Al(CH<sub>3</sub>)<sub>2</sub>Cl* + TiCl<sub>4</sub>* -> Al(CH<sub>3</sub>)<sub>2</sub>Cl<sub>2</sub>* + TiCl<sub>3</sub>* on γ-TiAl(110) with Al termination by harmonic transition-state theory on optB88-vdW//rev-vdW-DF2 (remark: the same calculation in rev-vdW-DF2 missed its lab check on barriers; only an estimate, as no saddle converged) → base-10 logarithm of the per-site forward rate constant in s⁻¹ at 200 °C and unit coverages 4.3, base-10 logarithm of the per-site forward rate constant in s⁻¹ at 300 °C and unit coverages 5.9, base-10 logarithm of the per-site forward rate constant in s⁻¹ at 400 °C and unit coverages 7.0, log10 of the backward rate constant in site⁻¹ s⁻¹ at 300 °C and unit coverages 7.4
bond cleavage in Ta(NH)I* yielding TaNI* + H* on ε-TaN(10-11) terminated by N atoms by harmonic transition-state theory on RPBE//rev-vdW-DF2 → base-10 logarithm of the forward reaction rate constant in s⁻¹ at 200 °C 3.9, base-10 logarithm of the forward reaction rate constant in s⁻¹ at 300 °C 5.5, base-10 logarithm of the forward reaction rate constant in s⁻¹ at 400 °C 6.6, log10 of the backward rate constant in site⁻¹ s⁻¹ at 300 °C and unit coverages 0.6
surface reaction Si<sub>2</sub>H<sub>6</sub>(ads) + Cl(ads) → SiH<sub>3</sub>SiH<sub>2</sub>(ads) + HCl(ads) on Si-terminated hexagonal MoSi<sub>2</sub>(10-11) by harmonic transition-state theory on optB88-vdW//rev-vdW-DF2 (remark: the same calculation in rev-vdW-DF2 missed its lab check on barriers) → base-10 logarithm of the per-site forward rate constant in s⁻¹ at 200 °C and unit coverages -6.3, base-10 logarithm of the per-site forward rate constant in s⁻¹ at 300 °C and unit coverages -3.0, base-10 logarithm of the per-site forward rate constant in s⁻¹ at 400 °C and unit coverages -0.7
reaction Ru(Me-amd)(CO)* → Ru(CO)* + Me-amd* on Al-terminated RuAl(100), Me-amd: N,N'-dimethylacetamidinate by harmonic transition-state theory on rev-vdW-DF2 (remark: this method missed its lab check on barriers) → base-10 logarithm of the forward reaction rate constant in s⁻¹ at 200 °C 4.7, base-10 logarithm of the forward reaction rate constant in s⁻¹ at 300 °C 6.2, base-10 logarithm of the forward reaction rate constant in s⁻¹ at 400 °C 7.3
conversion of surface-bound cyclo[C(CC)CCC(CH)CHCH] to cyclo[C(C)CCC(CC)CHCH] by O adatoms, with OH* as co-product, on Ru(10-15) by harmonic transition-state theory on RPBE//rev-vdW-DF2 → base-10 logarithm of the per-site forward rate constant in s⁻¹ at 200 °C and unit coverages -4.0, base-10 logarithm of the per-site forward rate constant in s⁻¹ at 300 °C and unit coverages -0.9, base-10 logarithm of the per-site forward rate constant in s⁻¹ at 400 °C and unit coverages 1.2, log10 of the backward rate constant in site⁻¹ s⁻¹ at 300 °C and unit coverages 3.1
the reaction CuO(acac)* → CuO* + acac* on Cu(111), acac: acetylacetonate by harmonic transition-state theory on RPBE//rev-vdW-DF2 (remark: an earlier saddle may be higher) → base-10 logarithm of the forward reaction rate constant in s⁻¹ at 200 °C 4.0, base-10 logarithm of the forward reaction rate constant in s⁻¹ at 300 °C 5.7, base-10 logarithm of the forward reaction rate constant in s⁻¹ at 400 °C 6.9, log10 of the backward rate constant in site⁻¹ s⁻¹ at 300 °C and unit coverages 11.9
C<sub>2</sub>H<sub>2</sub>* → 2 CH* on Si-precovered Ir(111) (16.5 Si/nm²), 1.03 nm² cell by harmonic transition-state theory on RPBE//rev-vdW-DF2 (remark: the surface itself rearranges; the layer has a lower arrangement that the search missed; the layer is metastable) → base-10 logarithm of the forward reaction rate constant in s⁻¹ at 200 °C -6.3, base-10 logarithm of the forward reaction rate constant in s⁻¹ at 300 °C -2.8, base-10 logarithm of the forward reaction rate constant in s⁻¹ at 400 °C -0.3
the reaction Ti(N(CH3)2)3* → Ti(N(CH3)2)2* + N(CH3)2* on N/Ti-terminated TiN(100) by harmonic transition-state theory on rev-vdW-DF2 (remark: this method missed its lab check on barriers) → base-10 logarithm of the forward reaction rate constant in s⁻¹ at 200 °C -3.1, base-10 logarithm of the forward reaction rate constant in s⁻¹ at 300 °C -0.2, base-10 logarithm of the forward reaction rate constant in s⁻¹ at 400 °C 1.8, log10 of the backward rate constant in site⁻¹ s⁻¹ at 300 °C and unit coverages 5.2
the reaction SiH3* → SiH2* + H* on Si-terminated MnP-type RhSi(011) (axes b < a < c) by harmonic transition-state theory on rev-vdW-DF2 (remark: this method missed its lab check on barriers) → base-10 logarithm of the forward reaction rate constant in s⁻¹ at 200 °C 11.0, base-10 logarithm of the forward reaction rate constant in s⁻¹ at 300 °C 11.4, base-10 logarithm of the forward reaction rate constant in s⁻¹ at 400 °C 11.6, log10 of the backward rate constant in site⁻¹ s⁻¹ at 300 °C and unit coverages 10.3
the reaction SiN* → N* + Si* on Si-terminated C54-TiSi2(111) by harmonic transition-state theory on RPBE//rev-vdW-DF2 → base-10 logarithm of the forward reaction rate constant in s⁻¹ at 200 °C 7.4, base-10 logarithm of the forward reaction rate constant in s⁻¹ at 300 °C 8.3, base-10 logarithm of the forward reaction rate constant in s⁻¹ at 400 °C 9.0
the reaction CH2CH* → CH2C* + H* on Sc/Si-terminated ScSi(010) (axes c < a < b) by harmonic transition-state theory on r²SCAN+rVV10//rev-vdW-DF2 (remark: the same calculation in rev-vdW-DF2 missed its lab check on barriers) → base-10 logarithm of the forward reaction rate constant in s⁻¹ at 200 °C 4.5, base-10 logarithm of the forward reaction rate constant in s⁻¹ at 300 °C 6.0, base-10 logarithm of the forward reaction rate constant in s⁻¹ at 400 °C 7.1, log10 of the backward rate constant in site⁻¹ s⁻¹ at 300 °C and unit coverages 5.9
loss of one Br atom from adsorbed AlBrI<sub>3</sub> to the surface, forming AlI<sub>3</sub>* and Br*, on Al-terminated Al<sub>3</sub>Ti(110) by harmonic transition-state theory on optB88-vdW//rev-vdW-DF2 (remark: the same calculation in rev-vdW-DF2 missed its lab check on barriers) → base-10 logarithm of the forward reaction rate constant in s⁻¹ at 200 °C 3.0, base-10 logarithm of the forward reaction rate constant in s⁻¹ at 300 °C 4.7, base-10 logarithm of the forward reaction rate constant in s⁻¹ at 400 °C 5.9, log10 of the backward rate constant in site⁻¹ s⁻¹ at 300 °C and unit coverages -2.5
the reaction cyclo[CCHCHCHCH]* → cyclo[CCCHCHCH]* + H* on Al-terminated Al3Ta(110) by harmonic transition-state theory on r²SCAN+rVV10//rev-vdW-DF2 (remark: the same calculation in rev-vdW-DF2 missed its lab check on barriers) → base-10 logarithm of the forward reaction rate constant in s⁻¹ at 200 °C 1.6, base-10 logarithm of the forward reaction rate constant in s⁻¹ at 300 °C 3.6, base-10 logarithm of the forward reaction rate constant in s⁻¹ at 400 °C 5.0, log10 of the backward rate constant in site⁻¹ s⁻¹ at 300 °C and unit coverages 7.2
the reaction NH* + O* → OH* + N* on Si-terminated ZrSi2(021) (axes c < a < b) by harmonic transition-state theory on optB88-vdW//rev-vdW-DF2 (remark: the same calculation in rev-vdW-DF2 missed its lab check on barriers) → base-10 logarithm of the per-site forward rate constant in s⁻¹ at 200 °C and unit coverages 0.5, base-10 logarithm of the per-site forward rate constant in s⁻¹ at 300 °C and unit coverages 2.7, base-10 logarithm of the per-site forward rate constant in s⁻¹ at 400 °C and unit coverages 4.2, log10 of the backward rate constant in site⁻¹ s⁻¹ at 300 °C and unit coverages 8.8
CH<sub>3</sub>CCH(a) → CH<sub>3</sub>CC(a) + H(a) on IrAl(110)-Al/Ir by harmonic transition-state theory on rev-vdW-DF2 (remark: this method missed its lab check on barriers) → base-10 logarithm of the forward reaction rate constant in s⁻¹ at 200 °C -0.5, base-10 logarithm of the forward reaction rate constant in s⁻¹ at 300 °C 2.1, base-10 logarithm of the forward reaction rate constant in s⁻¹ at 400 °C 4.0, log10 of the backward rate constant in site⁻¹ s⁻¹ at 300 °C and unit coverages 4.7, log10 of the reactive sticking coefficient at 300 °C 0.0
cyclo[CH(SiCl<sub>3</sub>)CHCHCHCH]* → cyclo[CH(SiCl<sub>2</sub>)CHCHCHCH]* + Cl* on Ni/Si-terminated NiSi(111) by harmonic transition-state theory on optB88-vdW//rev-vdW-DF2 (remark: the same calculation in rev-vdW-DF2 missed its lab check on barriers) → base-10 logarithm of the forward reaction rate constant in s⁻¹ at 200 °C 1.5, base-10 logarithm of the forward reaction rate constant in s⁻¹ at 300 °C 3.5, base-10 logarithm of the forward reaction rate constant in s⁻¹ at 400 °C 4.9, log10 of the backward rate constant in site⁻¹ s⁻¹ at 300 °C and unit coverages -5.9, log10 of the reactive sticking coefficient at 300 °C -0.2